DFT results

SiH3(NMe2) adsorbed on hydroxylated monoclinic ZrO2(001), with 7.5 bridging OH per nm², coverage 0.93 per nm², intact by r²SCAN+rVV10 (remark: at best metastable, as a reacted form is lower in r2SCAN+rVV10) → surface distortion energy 0.76 eV, adsorbate deformation energy 1.96 eV, adsorbate-surface interaction energy E_int at the adsorbed geometry -3.63 eV, E_c^nl contribution to E_ads -0.42 eV
a-In–Ga–Zn–O with cation ratio In:Ga:Zn = 1:1:4, O atom (neighbours Ga at 1.85 Å (which has 4 O), Zn at 1.93 Å (5 O), Zn at 1.93 Å (4 O)), defect-free, quenched sample 5, 1 eV broadening, energy scale calibrated to ZnO's measured peak by LAK with a full core hole on r²SCAN geometries (remark: such values missed their lab check; a learned potential made the glass) → photon energy at which the O K-edge absorption cross section first reaches 0.25 Mb 532.32 eV, E_centroid (O K-edge XAS, 528–548 eV) 538.39 eV, O K-edge NEXAFS peak position (1st of 3) 534.5 eV, O K-edge absorption peak energy (2nd of 3 peaks) 540.1 eV, hν at O K-edge XAS peak 3 of 3 545.5 eV